Task: estimate the scalar-relativistic ωB97M-V result for a free pair of neutral sulfur and mercury atoms (head-on approach along the lowest potential curve found, at the stated c.m. energy) (remark: not checked against measurements).
Answer: apsis of the collision at 1000 eV 0.605 Å and apsis of the collision at 3000 eV 0.4232 Å

Task: estimate the scalar-relativistic ωB97M-V result for a free pair of neutral fluorine and cesium atoms (head-on approach along the lowest potential curve found, at the stated c.m. energy) (remark: not checked against measurements).
Answer: apsis of the collision at 1000 eV 0.493 Å and apsis of the collision at 3000 eV 0.3253 Å

Q: What does scalar-relativistic r²SCAN give for a free pair of neutral phosphorus and titanium atoms (head-on approach along the lowest potential curve found, at the stated c.m. energy) (remark: not checked against measurements; r2SCAN's free Ti atom has a configuration that isn't the lowest in CCSD(T))?
A: The apsis of the collision at 1 eV is 1.642 Å, the apsis of the collision at 3 eV is 1.569 Å, the apsis of the collision at 10 eV is 1.401 Å, the apsis of the collision at 30 eV is 1.179 Å and the apsis of the collision at 100 eV is 0.926 Å.

Q: What does scalar-relativistic PBE0 give for a free pair of neutral fluorine and copper atoms (head-on approach along the lowest potential curve found, at the stated c.m. energy) (remark: not checked against measurements)?
A: The apsis of the collision at 1 eV is 1.310 Å, the apsis of the collision at 3 eV is 1.262 Å, the apsis of the collision at 10 eV is 1.153 Å, the apsis of the collision at 30 eV is 0.998 Å, the apsis of the collision at 100 eV is 0.782 Å and the apsis of the collision at 300 eV is 0.579 Å.

Task: estimate the scalar-relativistic r²SCAN result for a free pair of neutral thallium and lead atoms (head-on approach along the lowest potential curve found, at the stated c.m. energy) (remark: not checked against measurements; lacks spin-orbit coupling, which matters here).
Answer: apsis of the collision at 1 eV 2.213 Å, apsis of the collision at 3 eV 2.086 Å, apsis of the collision at 10 eV 1.861 Å, apsis of the collision at 30 eV 1.617 Å and apsis of the collision at 100 eV 1.337 Å

Q: What does scalar-relativistic ωB97M-V give for a free pair of neutral phosphorus and lead atoms (head-on approach along the lowest potential curve found, at the stated c.m. energy) (remark: not checked against measurements; lacks spin-orbit coupling, which matters here)?
A: The apsis of the collision at 1 eV is 1.849 Å, the apsis of the collision at 3 eV is 1.763 Å, the apsis of the collision at 10 eV is 1.594 Å, the apsis of the collision at 30 eV is 1.371 Å and the apsis of the collision at 100 eV is 1.087 Å.

Q: What does scalar-relativistic LDA give for a free pair of neutral molybdenum and mercury atoms (head-on approach along the lowest potential curve found, at the stated c.m. energy) (remark: not checked against measurements)?
A: The apsis of the collision at 1000 eV is 0.737 Å and the apsis of the collision at 3000 eV is 0.538 Å.

Q: What does scalar-relativistic ωB97M-V give for a free pair of neutral aluminum and palladium atoms (head-on approach along the lowest potential curve found, at the stated c.m. energy) (remark: not checked against measurements)?
A: The apsis of the collision at 1000 eV is 0.521 Å and the apsis of the collision at 3000 eV is 0.3513 Å.

Task: estimate the scalar-relativistic MP2 result for a free pair of neutral cadmium and antimony atoms (head-on approach along the lowest potential curve found, at the stated c.m. energy) (remark: not checked against measurements).
Answer: apsis of the collision at 1 eV 2.353 Å, apsis of the collision at 3 eV 2.059 Å, apsis of the collision at 10 eV 1.776 Å, apsis of the collision at 30 eV 1.515 Å, apsis of the collision at 100 eV 1.236 Å and apsis of the collision at 300 eV 0.988 Å

Q: What does scalar-relativistic ωB97M-V give for a free pair of neutral phosphorus and krypton atoms (head-on approach along the lowest potential curve found, at the stated c.m. energy) (remark: not checked against measurements)?
A: The apsis of the collision at 1000 eV is 0.517 Å and the apsis of the collision at 3000 eV is 0.3395 Å.

Task: estimate the scalar-relativistic ωB97M-V result for a free pair of neutral potassium and bromine atoms (head-on approach along the lowest potential curve found, at the stated c.m. energy) (remark: not checked against measurements).
Answer: apsis of the collision at 1 eV 1.977 Å, apsis of the collision at 3 eV 1.886 Å, apsis of the collision at 10 eV 1.682 Å, apsis of the collision at 30 eV 1.394 Å, apsis of the collision at 100 eV 1.064 Å and apsis of the collision at 300 eV 0.789 Å

Task: estimate the scalar-relativistic r²SCAN result for a free pair of neutral germanium and rhodium atoms (head-on approach along the lowest potential curve found, at the stated c.m. energy) (remark: not checked against measurements).
Answer: apsis of the collision at 1 eV 1.688 Å, apsis of the collision at 3 eV 1.632 Å, apsis of the collision at 10 eV 1.505 Å, apsis of the collision at 30 eV 1.328 Å, apsis of the collision at 100 eV 1.095 Å and apsis of the collision at 300 eV 0.859 Å

Task: estimate the scalar-relativistic MP2 result for an isolated pair of neutral C and F atoms (lowest electronic state found, head-on collision, by centre-of-mass energy) (remark: not checked against measurements).
Answer: apsis of the collision at 1000 eV 0.2289 Å and apsis of the collision at 3000 eV 0.1255 Å

Task: estimate the scalar-relativistic r²SCAN result for a free pair of neutral sulfur and argon atoms (head-on approach along the lowest potential curve found, at the stated c.m. energy) (remark: not checked against measurements).
Answer: apsis of the collision at 1 eV 2.313 Å, apsis of the collision at 3 eV 1.761 Å, apsis of the collision at 10 eV 1.463 Å, apsis of the collision at 30 eV 1.220 Å, apsis of the collision at 100 eV 0.956 Å and apsis of the collision at 300 eV 0.684 Å

Task: estimate the scalar-relativistic PBE0 result for an isolated pair of neutral Be and Cs atoms (lowest electronic state found, head-on collision, by centre-of-mass energy) (remark: not checked against measurements).
Answer: apsis of the collision at 1 eV 2.388 Å, apsis of the collision at 3 eV 1.986 Å, apsis of the collision at 10 eV 1.519 Å, apsis of the collision at 30 eV 1.202 Å, apsis of the collision at 100 eV 0.862 Å and apsis of the collision at 300 eV 0.607 Å

Q: What does scalar-relativistic r²SCAN give for a free pair of neutral cobalt and rhodium atoms (head-on approach along the lowest potential curve found, at the stated c.m. energy) (remark: not checked against measurements; r2SCAN's free Co atom has a configuration that isn't the lowest in CCSD(T))?
A: The apsis of the collision at 1 eV is 1.653 Å, the apsis of the collision at 3 eV is 1.583 Å, the apsis of the collision at 10 eV is 1.434 Å, the apsis of the collision at 30 eV is 1.248 Å, the apsis of the collision at 100 eV is 1.017 Å and the apsis of the collision at 300 eV is 0.806 Å.

Task: estimate the scalar-relativistic Hartree-Fock result for a free pair of neutral copper and barium atoms (head-on approach along the lowest potential curve found, at the stated c.m. energy) (remark: not checked against measurements).
Answer: apsis of the collision at 3000 eV 0.4596 Å

Q: What does scalar-relativistic MP2 give for an isolated pair of neutral B and V atoms (lowest electronic state found, head-on collision, by centre-of-mass energy) (remark: not checked against measurements)?
A: The apsis of the collision at 1 eV is 1.313 Å, the apsis of the collision at 3 eV is 1.240 Å, the apsis of the collision at 10 eV is 1.084 Å, the apsis of the collision at 100 eV is 0.692 Å, the apsis of the collision at 300 eV is 0.4961 Å and the apsis of the collision at 1000 eV is 0.3081 Å.

Q: What does scalar-relativistic CCSD(T) give for an isolated pair of neutral O and Cd atoms (lowest electronic state found, head-on collision, by centre-of-mass energy) (remark: not checked against measurements)?
A: The apsis of the collision at 1 eV is 1.589 Å, the apsis of the collision at 3 eV is 1.492 Å, the apsis of the collision at 10 eV is 1.324 Å, the apsis of the collision at 30 eV is 1.124 Å, the apsis of the collision at 100 eV is 0.878 Å and the apsis of the collision at 300 eV is 0.663 Å.

Q: What does scalar-relativistic ωB97M-V give for a free pair of neutral rubidium and platinum atoms (head-on approach along the lowest potential curve found, at the stated c.m. energy) (remark: not checked against measurements)?
A: The apsis of the collision at 300 eV is 0.950 Å, the apsis of the collision at 1000 eV is 0.707 Å and the apsis of the collision at 3000 eV is 0.518 Å.

Task: estimate the scalar-relativistic ωB97M-V result for a free pair of neutral lutetium and bismuth atoms (head-on approach along the lowest potential curve found, at the stated c.m. energy) (remark: not checked against measurements).
Answer: apsis of the collision at 300 eV 1.029 Å, apsis of the collision at 1000 eV 0.780 Å and apsis of the collision at 3000 eV 0.589 Å

Q: What does scalar-relativistic MP2 give for a free pair of neutral silicon and lutetium atoms (head-on approach along the lowest potential curve found, at the stated c.m. energy) (remark: not checked against measurements)?
A: The apsis of the collision at 1 eV is 1.894 Å, the apsis of the collision at 3 eV is 1.767 Å, the apsis of the collision at 10 eV is 1.548 Å, the apsis of the collision at 30 eV is 1.305 Å, the apsis of the collision at 100 eV is 1.036 Å and the apsis of the collision at 300 eV is 0.787 Å.

Q: What does scalar-relativistic CCSD(T) give for a free pair of neutral magnesium and scandium atoms (head-on approach along the lowest potential curve found, at the stated c.m. energy) (remark: not checked against measurements)?
A: The apsis of the collision at 3 eV is 2.019 Å, the apsis of the collision at 10 eV is 1.559 Å, the apsis of the collision at 30 eV is 1.230 Å, the apsis of the collision at 300 eV is 0.628 Å, the apsis of the collision at 1000 eV is 0.4189 Å and the apsis of the collision at 3000 eV is 0.2596 Å.

Q: What does scalar-relativistic PBE0 give for a free pair of neutral argon and rubidium atoms (head-on approach along the lowest potential curve found, at the stated c.m. energy) (remark: not checked against measurements)?
A: The apsis of the collision at 1000 eV is 0.540 Å and the apsis of the collision at 3000 eV is 0.3661 Å.